Within r2SCAN, rhombohedral Cu2Cr3SbS8 in #166 is found to have a 3d orbital population per Cu atom (occupied states) of 9.7, an occupied Cu 3d band center relative to the Fermi level of -1.96 eV, a 3d orbital population per Cr atom (occupied states) of 4.7, an occupied Cr 3d band center relative to the Fermi level of -2.49 eV, a 5s orbital population per Sb atom (occupied states) of 1.5 and an occupied Sb 5s band center relative to the Fermi level of -10.48 eV.
Sr2CaSb2 in P-3m1 was studied in r2SCAN+rVV10, where its formation energy from the elements equals -1.18 eV/atom.
NiCrF6 in R-3 was studied in r2SCAN+U, where its K0 equals 37 GPa.
orthorhombic CsNpOsO6 in #74 was studied in r2SCAN, where its largest spin magnetic moment in an atom-centered sphere equals 1.04 μB, its average spin splitting in the highest 1 eV of occupied states equals 0.049 eV, its average spin splitting within 1 eV above the conduction band minimum equals 0.074 eV and its ΔE (lowest non-altermagnetic order minus lowest altermagnetic order) equals 0.9 meV per magnetic atom.
orthorhombic TiMoRe in #63 was studied in r2SCAN, where its N(EF) with SOC equals 0.43 per eV per atom.
Within r2SCAN, K5IrO6 in C2/m is found to have an electron effective mass m* of 27.00 m₀.
Within r2SCAN, monoclinic PdPt2B2 in #9 is found to have a real part of the relative permittivity at 633 nm of 9.3 and an imaginary permittivity ε″ at 633 nm of 20.
Within r2SCAN+rVV10, monoclinic La3YP4 in #13 is found to have a shear modulus μ of 51.2 GPa, an E of 127 GPa, a Poisson's ratio ν of 0.24, a mass per unit volume of 4.94 g cm⁻³, a bulk modulus of 80.6 GPa and a universal elastic anisotropy (AU) of 0.58.
Within r2SCAN, Sr2Pt5Au5 in Pmmm is found to have an unscreened free-carrier plasma energy ħω_p of 4.18 eV, a lowest principal unscreened plasma frequency of 3.49 eV, a localised surface plasmon Q factor (−ε1/ε2) for 633 nm light of 0.19, a solar absorptance of an opaque sample of 42 %, a daylight transmission at 10 nm thickness of 24 % and a width of the hyperbolic region of 0.00 eV.
Within r2SCAN+rVV10, triclinic C9H14BrCl3 in #2 is found to have a hole effective mass mh* at 5° from [100] of 13 m₀ and a hole band mass in a direction inclined at 12° to [001] of 21 m₀.
Within r2SCAN+rVV10, monoclinic Ge(NH2)2F2 in #12 is found to have an electron effective mass m* of 0.42 m₀.
Within r2SCAN+rVV10, Fr2VTeSe2 in C2/m is found to have an electron effective mass along a direction 21° from the reciprocal axis c* of 3.1 m₀, an effective mass of electrons at an angle of 2° to [10−1] of 6.5 m₀ and an electron effective mass along the b axis of 16 m₀.